compound; case; method; normal stress (at 18% strain) [GPa]; normal stress (at 21% strain) [GPa]; normal stress (at 24% strain) [GPa]; normal stress (at 27% strain) [GPa]; normal stress (at 30% strain) [GPa]; normal stress (at 31.5% strain) [GPa]
defect-free fcc Cu; pulled normal to (001) at 0 K with the lateral lattice held and no shear, in its smallest cell, which allows no slip, tension positive; RPBE; 17.0; 18.4; 19.5; 20.1; 20.4; 20.5